First-principles data

At the HSE06 + spin-orbit coupling level, n-type conduction in Au2S (aurous sulfide) [No. 224] shows a Seebeck coefficient (1e+21 cm⁻³ doping, 900 K) of -97 μV K⁻¹.
According to r²SCAN, Zr8Co3Au [No. 21] has a Θ_CW of 97 K.
At the r2SCAN+rVV10 with HSE06 band edges level, a bismuth self-interstitial in β-potassium bismuth sulfide (optimal growth conditions for forming the defect) (remark: further charges may be stable) shows an E_f(q = +5, E_F = E_VBM) of -0.72 eV, an E_f(q = +4, E_F = E_VBM) of -0.77 eV, an E_f(q = +3, E_F = E_VBM) of -1.11 eV and an E_f(q = +1, E_F = E_VBM) of 1.02 eV.
According to r2SCAN + spin-orbit coupling, ScMn2CP [No. 63] has an orbital moment of Mn for a-axis magnetisation of 0.005 μB and a Mn orbital moment for magnetization along the b axis of 0.015 μB.